crystal	symmetry	system	functional	remark	result
pair of neutral Li and Fe atoms in vacuum	-	lowest electronic state found, spin-unrestricted	scalar-relativistic r²SCAN	-	spin-squared expectation value ⟨S²⟩ at 0.07 Å 0.75; spin-squared expectation value ⟨S²⟩ at 0.1 Å 0.75; spin-squared expectation value ⟨S²⟩ at 0.125 Å 0.75; spin-squared expectation value ⟨S²⟩ at 0.15 Å 0.75; spin-squared expectation value ⟨S²⟩ at 0.2 Å 0.75; spin-squared expectation value ⟨S²⟩ at 0.25 Å 0.75
CO2/Rh(111) adsorption system	-	-	r²SCAN+rVV10//rev-vdW-DF2	the same calculation in rev-vdW-DF2 missed its lab check on binding energies; the slab's lower magnetic state isn't used	ΔG of adsorption at 200 °C and a pressure of 10 Pa, harmonic adsorbate model 0.67 eV; ΔG of adsorption at 300 °C and a pressure of 10 Pa, harmonic adsorbate model 0.86 eV; ΔG of adsorption at 400 °C and a pressure of 10 Pa, harmonic adsorbate model 1.04 eV
HfF4 in the amorphous phase	-	reaction Hf* + F* + Al(CH3)3(g) → Hf(CH3)* + AlF(CH3)2(g) at a top Hf atom (originally bonded to 6 F), 1.39 nm² cell	RPBE//r²SCAN+rVV10	not checked against measurements; one site of one small amorphous model	ligand-uptake reaction energy 0.34 eV
α-quartz SiO2	P3221	H_i	r2SCAN meta-GGA	-	QTAIM charge of the H atom with the defect in the +1 charge state 0.68 e; QTAIM charge of the H atom with the defect in the -1 charge state -0.73 e
pair of neutral Na and Ag atoms in vacuum	-	lowest electronic state found, head-on collision, by centre-of-mass energy	scalar-relativistic r²SCAN	not checked against measurements	closest-approach distance at 1000 eV 0.502 angstrom; closest-approach distance at 3000 eV 0.3322 angstrom
substrate-free Hf0.5Zr0.5O2 film 7 cation layers thick, cut parallel to the (112) plane of the tetragonal P42/nmc crystal	-	indexed on a 3.6 × 3.6 × 5.2 Å cell, Hf and Zr in alternate planes, bare	PBEsol on r²SCAN+rVV10 geometries	not checked against measurements; the film left that phase as it relaxed, and what it became depends on the search	surface excess energy per unit area relative to the parent crystal, averaged over both sides 1.541 J/m^2; total energy relative to the bulk m-phase (P21/c) 610.5 meV per cation; vacuum-level difference ΔE_vac between the two sides (absolute value) 0.01 eV
H loss from cyclo[CCHCHCHCH]* to the surface, giving cyclo[CCCHCHCH]* + H*, on Al/Rh-terminated RhAl(110)	-	-	rev-vdW-DF2	not checked against measurements	ΔE_r (each adsorbed species calculated separately) -0.15 eV
the reaction SiClF3* → SiF3* + Cl* on Ru/Si-terminated CsCl-type RuSi(110)	-	-	harmonic transition-state theory on RPBE//rev-vdW-DF2	-	log10 of the reverse rate constant in s⁻¹ at 300 °C, per site at unit coverages 0.6; log10 of the reaction probability per incident gas molecule at 300 °C -14.2
iPrOH adsorbed on fluorinated monoclinic HfO2(-111), with 18.3 F per nm²	-	coverage 0.76 per nm², intact	HSE06-D3//r²SCAN+rVV10	not checked against measurements; the surface is metastable, as it has a lower form; a bond of the surface opens	adsorption energy, negative when adsorption is favourable -1.53 eV
a-InGaZnO4 (cooling rate 270 K/ps)	-	O atom (bonded to 1 In, 1 Ga and 1 Zn; 3.03 Å from the defect) at an O vacancy holding one H (charge +1; as H on metal; the missing O was bonded to 2 In and 2 Zn; nearest metals Zn at 1.8 Å, Zn at 1.8 Å, In at 2.6 Å, In at 2.7 Å and Ga at 2.8 Å)	HSE06 on r²SCAN geometries	such values missed their lab check; a learned potential made the glass	C_Q(¹⁷O) 5.65 MHz
clean InN (10-10)	-	reaction Zn (adatom) + In (top layer) → Zn (top layer) + In (adatom) (an adatom's exchange into the top layer), 1.61 nm² cell	r²SCAN+rVV10	not checked against measurements	reaction barrier 0.89 eV; E_a,rev 1.56 eV
Ru(0001), with a quarter layer of O in hcp hollows (2×2)	-	surface Ru atom (bonded to H and 9 Ru; 1.2 Å below the adsorbate-free surface's top heavy atom) beside intact adsorbed AlH3(NMe3), coverage 0.99 per nm²	RPBE ΔSCF on r²SCAN+rVV10 geometries	its lab check passed, but had no case like this; at best metastable, as a reacted form is lower	BE(Ru 3d5/2) relative to the Fermi edge with single-line experimental calibration 279.68 eV; Ru 3d5/2 chemical shift referenced to the substrate's own Ru 3d5/2 line -0.31 eV